r2SCAN molecular dynamics gives the recoil ejection of Hf from the surface of reconstructed m-HfO2(001) (initially bare) with 8.5 O→S substitutions per nm² (kick along the outward normal to the Hf atom, which has 2 Hf-O and 4 Hf-S bonds to the surface and lies 1.38 Å below the highest atom, 1.06 nm² cell at 0 K, one trajectory after a recoil of 14.1 eV, the departing fragment being the kicked atoms with any ligands that hung on them, less any that have broken away) (remark: may be off, as the trajectory didn't conserve energy well) a force opposing the fragment's departure at 123.25 fs of 4.12 eV/Å, a force opposing the fragment's departure at 153.25 fs of 5.49 eV/Å, a force opposing the fragment's departure at 204.25 fs of 4.08 eV/Å and a force opposing the fragment's departure at 303.25 fs of 0.55 eV/Å.
r²SCAN gives a Zn atom (bonded to 4 O; to 3 O without the defect; 2.48 Å from the defect) at interstitial H (charge -1; as a hydroxyl; nearest metals Zn at 2.4 Å, Zn at 2.5 Å, Zn at 2.5 Å, Ga at 2.5 Å and Zn at 2.9 Å) in a-In–Ga–Zn–O with cation ratio In:Ga:Zn = 1:1:2 (remark: such values missed their lab check; a learned potential made the glass; it may ionize in a larger cell; metals trap two of the electrons, and in HSE06 such forms are almost never as stable as charge +1) a C_Q(⁶⁷Zn) of 24.0 MHz and a quadrupole asymmetry parameter η of 0.82.
ωB97M-V/C-PCM//B3LYP-D4 predicts that the aqueous-phase reaction of H3PO4, aided by H3O⁺, with the silicon nitride model compound Si(NH2)2(OH)-NH2 to break the Si–N bond (3 further explicit waters, etchant at 1 mol/L, its parts already together, associative path) (remark: this method missed its lab check) has a relative Gibbs energy of intermediate 4 (adduct, 25 °C, separated reactants taken as zero) of -134.2 kJ/mol, a ΔG of TS5 (Si–N cleavage) vs. separated reactants at 25 °C of -97.5 kJ/mol and a relative Gibbs energy of the post-reaction complex (25 °C, separated reactants as zero) of -170.5 kJ/mol.
rev-vdW-DF2 predicts that SiH adsorbed on Si-terminated Mo3Si(110) precovered with 4.4 Cl per nm² (1.35 nm² cell) has a total net Bader charge summed over the adsorbate atoms of -0.13 e, a change in surface work function after adsorption of -0.12 eV and a wavenumber of the stiffest harmonic adsorbate mode of 2121 cm⁻¹.
rev-vdW-DF2 predicts that a 4-layer stack of InSe in AbbA BccB CaaC AbbA stacking (sites lettered from the bottom, anions in capitals) (remark: not checked against measurements; sensitive to the choice of valence shells) has an interlayer binding energy per interface of 15.87 meV Å⁻².
transition-state theory on r2SCAN+rVV10 gives the etch step O2(g) → 2 O (each on 1 Ti) (O2 breaking its O-O bond) on unpassivated TiN(100) surface (1.16 nm² cell) (remark: not checked against measurements) a log10(k/s⁻¹) from the adsorbed state at 25 °C of 9.9, a log10(k/s⁻¹) from the adsorbed state at 250 °C of 11.4 and a log10(k/s⁻¹) from the adsorbed state at 600 °C of 12.2.
transition-state theory with Eckart tunneling on CCSD(T)//ωB97X-D3(BJ) gives the gas-phase ligand exchange SnH(CH3)3 + BH3 → SnH2(CH3)2 + BH2CH3 (remark: not checked against measurements; its basis overbinds saddles with such heavy atoms, so the barrier is probably too low) a decadic logarithm of the reaction rate constant in cm³ per molecule per second at 100 °C in the high-pressure limit of -17.6, a decadic logarithm of the reaction rate constant in cm³ per molecule per second at 200 °C in the high-pressure limit of -16.6, a decadic logarithm of the reaction rate constant in cm³ per molecule per second at 300 °C in the high-pressure limit of -16.0 and a decadic logarithm of the reaction rate constant in cm³ per molecule per second at 400 °C in the high-pressure limit of -15.5.
r2SCAN+rVV10 gives the reaction O(surface) + H2S(g) → S(surface) + H2O(g) on initially bare α-Al2O3(0001), after replacing 2.9 O per nm² by S (1.37 nm² cell) (remark: not checked against measurements; a rebuilt layer, which a real surface needn't reach) a cumulative average reaction energy up to this coverage, starting from zero of 0.72 eV and an average reaction energy from 0.7 per nm² to this coverage of 0.36 eV.
r2SCAN+rVV10 predicts that the reaction Si-H + CH3OH → Si-OCH3 + H2 of one molecule with one Si-H bond in non-crystalline SiC hydrogenated to 42 at.% H (cell formula Si40C44H60) (at one 1.5 Å bond picked for a low transition state and for a low product, with the attacked Si bonded to 1 H and 3 C, and the leaving H to 1 Si, at the transition state) (remark: the glass is a bond-switching model) has an imaginary wavenumber ν̃‡ with the spectator glass atoms fixed of 1000 cm⁻¹, an interatomic distance from the attacked Si center to the leaving-group H of 1.73 Å, a r(Si_attacked–O_molecule) of 1.93 Å, a distance of the transferred hydrogen atom from the molecule's oxygen atom of 1.15 Å and an internuclear distance r between the leaving and transferred H atoms of 1.06 Å.
optB88-vdW//rev-vdW-DF2 predicts that bond cleavage in HCOOH* to yield COOH* and H* on Rh(111) with an acetylacetonate adlayer of 1.3 ligands nm⁻² (1.57 nm² cell, acac: acetylacetonate) (remark: the same calculation in rev-vdW-DF2 missed its lab check on clean surfaces' barriers; the clean surface's value is doubtful; the clean surface's cell may differ in width) has a transition-state energy relative to that on the clean surface, both referenced to the gas phase of -0.02 eV.
optB88-vdW//rev-vdW-DF2 predicts that the reaction 1/3 [CuCl]3(g) + 1/2 chd(g) → Cu(s) + 1/2 C6H6(g) + HCl(g) (chd: 1,3-cyclohexadiene) (remark: this method missed its lab check, putting depositions too far uphill) has a reaction energy (electronic) of -0.29 eV, a reaction free energy ΔG(T = 200 °C, pi = 1 bar for each gas) of -0.71 eV, a reaction free energy ΔG(T = 300 °C, pi = 1 bar for each gas) of -0.79 eV and a reaction free energy ΔG(T = 400 °C, pi = 1 bar for each gas) of -0.86 eV.
r²SCAN predicts that B diffusion along the Σ17 (530)[001] symmetric tilt grain boundary in bcc Mo (remark: this method missed its lab check) has an energy of substitutional B relative to the lowest-energy B configuration there of 1.68 eV and an E(B_i) − E(most stable B state there) of 0.00 eV.
r2SCAN on r2SCAN+rVV10 geometries predicts that a free-standing (101) slab of tetragonal (P42/nmc) Hf0.5Zr0.5O2 with 6 cation layers (indexed on a 3.6 × 3.6 × 5.2 Å cell, Hf and Zr in alternate planes, bare, doped with 2 Lu for Hf and 1 O vacancy per 45 Å² cell, dopants in the middle layers) (remark: not checked against measurements; the doped film is only metastable; includes a rearrangement of a face) has a Lu substitution energy, bixbyite-structure Lu2O3 consumed and monoclinic HfO2 produced of -0.102 eV per Lu and a magnitude of the dopant-induced change in the vacuum potential step across the slab of 0.41 eV.
HISS predicts that O vacancy with added H near the amorphous SiO2/amorphous InGaZnO4 interface (5.6 Å into the amorphous SiO2 from interface 2) (remark: one site in one model; the passivant doesn't stay bonded at the defect; its depth differs with its charge; not checked against measurements) has a binding energy of H relative to a free H atom (positive if bound), charge state +2 before and after binding of 1.48 eV.
HSE06 predicts that an Al–B defect pair (Al_Si–B_Si) in 4H-SiC (in its lowest form at each charge) (remark: not checked against measurements) has a lowest eigenvalue of the elastic dipole tensor in charge state 0 (positive for lattice expansion) of -0.8 eV, a P2 (q = 0), elastic dipole tensor eigenvalue with P1 ≤ P2 ≤ P3 (positive for expansion) of 0.2 eV and a highest principal component of the elastic dipole tensor, P_max (charge state 0, positive for expansion of the host) of 0.4 eV.
r²SCAN gives Br interstitial migration in Ru2Al3 (I4/mmm) (at the highest saddle for diffusion within the (001) plane, Br next to 5 Al and 1 Ru, host Ru displaced off the lattice sites) a ħω of Br (softer of two modes perpendicular to the path, fixed host) of 27 meV and a vibrational quantum of Br for the higher of two modes orthogonal to the reaction coordinate (rigid host) of 41 meV.
r2SCAN+rVV10 gives the etch step (*Si)2(*SiCl)SiCl + HCl(g) → (*Si)(*SiCl)SiCl2 + *SiH (HCl breaking the Si-Si back bond; doped with As; As in place of a subsurface Si, two bonds from the site) on chlorine-passivated Si(100)-2×1 surface with one chlorine atom on each dimer atom (1.18 nm² cell) (remark: not checked against measurements; a state is metallic, and so sensitive to the k-mesh) an adsorption energy E_ads before reaction (negative = exothermic) of -0.17 eV and an energy of reaction from isolated reactants to product at the most favorable site sampled of 0.14 eV.
HSE06 predicts that a F dopant on an O site in cubic Y2O3 (net spin 0 μB at charge +1 and 1 μB at charge 0) (remark: such energies were too low in their lab check) has an E_abs for electron photoemission to the conduction band from q = 0 (vertical) of 1.96 eV.
HSE06 predicts that an O vacancy with added H near the interface of amorphous Al2O3 on amorphous SiO2 (2.1 Å into the amorphous Al2O3 from interface 1) (remark: one site in one model; an unsure charge correction; a lower structure may be missing; not checked against measurements) has an energy released on binding a free H atom, with the Fermi level at mid-gap of amorphous Al2O3 of 2.11 eV.
rev-vdW-DF2 on r2SCAN+rVV10 geometries gives the reaction Si-O + HF → Si-F + H-O of one molecule with one Si-O bond in amorphous La2Si2O7 (mean over 3 typical bonds) (remark: the same calculation in r2SCAN+rVV10 missed its lab check on reaction energies; a learned potential made the glass; the search is unsure in glasses with a metal; many such bonds gave no path; at some sites the attacked bond doesn't fully break) an energy of reaction from the separated gas molecule and glass, negative when energetically favored of 0.33 eV.
HSE06 predicts that N on P's site next to S on P's site in zinc-blende GaP (F-43m) (charge 0, spin 1/2, about Cs symmetry, nucleus: Ga with 1 N at 2.03 Å and 3 P at 2.37 to 2.40 Å, 3.33 Å from the atom with the most spin) (remark: this charge is never the stable one; the isotropic part lacks core polarization) has a ⁶⁹Ga A-tensor eigenvalue of least magnitude of 321 MHz, an intermediate-magnitude principal value of the ⁶⁹Ga hyperfine tensor of 323 MHz and a ⁶⁹Ga principal hyperfine coupling constant (largest in magnitude) of 347 MHz.
r²SCAN gives an O atom (bonded to 1 Ga and 2 Zn; 3.51 Å from the defect) at interstitial H (charge -1; as a hydroxyl; nearest metals Zn at 2.6 Å, Zn at 2.6 Å, Zn at 2.6 Å, Ga at 2.7 Å and Zn at 2.7 Å) in a-In–Ga–Zn–O with cation ratio In:Ga:Zn = 1:3:6 (remark: not checked against measurements; a learned potential made the glass; metals trap two of the electrons, and in HSE06 such forms are almost never as stable as charge +1; includes a lasting rearrangement of the glass; without the cell's charged background, about 0.2 eV higher per unit of positive charge; with the core hole its sign may differ) an O 1s XPS binding energy shift (initial-state approximation) referenced to the mean of all O sites in the defect-free film of -0.32 eV and an O 1s binding energy shift in the initial-state approximation, relative to the same atom without the defect of 0.07 eV.
rev-vdW-DF2//r2SCAN+rVV10 predicts that the reaction SnCl2(g) + H* → SnHCl2* (insertion in a surface bond) at a surface Ge atom on hydrogen-passivated germanium (111) surface (1.25 nm² cell) (remark: not checked against measurements) has an activation energy from the adsorbed state of 1.31 eV, a transition-state energy relative to the separated reactants of 0.82 eV, a backward reaction barrier of 1.24 eV and an overall activation energy, largest rise from any state to a later one of 1.31 eV.
r²SCAN predicts that Ti2N (P42/mnm) (anti-rutile-type structure, in shear on (010) along [001], other stresses relaxed) has a shear stress (true) at 18.4% applied shear strain of 21.9 GPa, a shear stress (true) at 19.2% applied shear strain of 20.6 GPa and a shear stress (true) at 21% applied shear strain of 19.6 GPa.
ωB97X-D3(BJ) predicts that the gas-phase ligand exchange Ru(Me-amd)2(CO)2 + BCl3 → Ru(Me-amd)Cl(CO)2 + BCl2N(C(CH3)(NCH3))(CH3) (Me-amd: N,N'-dimethylacetamidinate) has a B-N distance (new bond, second product) of 1.57 Å, a second-product Mayer bond order for the newly created B–N bond of 1.65 and a charge on the boron centre in the second product by Hirshfeld partitioning of 0.12 e.
HSE06 on r2SCAN+rVV10 geometries gives zinc-blende-phase AlN alloyed with As on 8.33% of the anion sublattice (stress-free, Al48N44As4 cell) (remark: not checked against measurements) a ΔE_VBM with respect to the wurtzite phase (aligned at anion sites) of 0.86 eV and a conduction band minimum relative to that of the wurtzite phase, anion-aligned of -1.42 eV.
r²SCAN gives Cr on Y's site in YAG (Y3Al5O12) (Ia-3d) (remark: this charge state isn't settled) a chromium Bader net charge at a total defect charge of +3 of 2.17 e.
HSE06 predicts that an As dopant on an O site in ZnInGaO4 (R3m) (ordered model, (1 Ga + 3 Zn)-coordinated O site, charge -1) (remark: its small supercell probably lowers the symmetry) has a separation between the arsenic atom and each of its 3 nearest zinc atoms of 2.26 Å, a harmonic arsenic–zinc stretch constant for the 3 closest zinc atoms of 10.4 eV/Å², a dNN(As–Ga) of 2.29 Å and a spring constant for stretching between arsenic and the closest gallium atom of 11.3 eV/Å².
r2SCAN+rVV10 gives an N atom (in C6H16NSi; bonded to 2 C and Si) of reacted SiH3(NiPr2) (split into C6H16NSi (on O) and H (on Zn)) on hydroxylated wurtzite ZnO(0001), with 5.6 bridging OH per nm² (coverage 0.92 per nm²) (remark: the slab has an unscreened polarization field; other products may be lower) a min. N-C bond distance of 1.47 Å, a longest N–C bond length of 1.48 Å, a N–Si bond length of 1.73 Å and a vertical position with respect to the top non-H surface atom prior to adsorption of 2.3 Å.
HSE06 predicts that a Li–Sc defect pair (Li_Ga–Sc_Ga) in wurtzite GaN (net spin 2 μB at charge 0 and 1 μB at charge -1) (remark: the spin is unsure; such values missed their lab check) has an effective phonon energy at charge 0, 0/-1 configuration coordinate of 34 meV, a Franck–Condon shift dFC in charge state -1, from the geometry of charge state 0 of 0.65 eV, a HR factor, q = -1, starting at the q = 0 geometry of 14 and an effective phonon energy at charge -1, 0/-1 configuration coordinate of 42 meV.
ωB97M-V//r2SCAN+rVV10 gives O3 adsorbed on InP(100)-(2×2), ending in P dimers with one H each (coverage 0.72 per nm², reacted: split into O (on In and P) and 2 × O (on P), 2 O-O bonds opened) (remark: not checked against measurements; other products may be lower) a reactive adsorption energy relative to the gas-phase molecule (negative = exothermic) of -10.41 eV.
ωB97M-V//r2SCAN+rVV10 gives the reaction O-TaCl4* + AlHMe2 → O-TaHCl3* + AlMe2Cl (ligand swap with a co-reactant; following O-H* + TaCl5 → O-TaCl4* + HCl; the grafted Ta is bonded to one O and one OH of the surface) on α-cristobalite SiO2(101) with 4.9 single silanols per nm² (1.63 nm² cell) (remark: not checked against measurements) an energy of the separated products relative to the separated reactants of -0.45 eV, a reaction energy at the most stable site found, from separated reactants to separated products of -0.50 eV, a reaction energy excluding product desorption (separated reactants to adsorbed products) of -1.63 eV and a desorption energy of the gaseous product of 1.18 eV.